| Crystal | Symmetry | Theory | Result |
|---|---|---|---|
| RbBi | P2₁/c | r2SCAN+rVV10 | E above hull 0.0 meV atom⁻¹; atomization energy per atom 2.17 eV/atom; calculated density 5.60 g/cm^3; formation energy E_f calculated with spin–orbit coupling (SOC) -0.495 eV/atom |
| CaMg₅(CO₃)(PO₄)₃(OH) | P1̄ | r2SCAN+rVV10 | H quadrupolar coupling magnitude 0.281 MHz; highest ν_NQR(H) 0.212 MHz; electric field gradient Vzz at C 3.23 ×10²¹ V/m²; EFG asymmetry (C) 0.06 |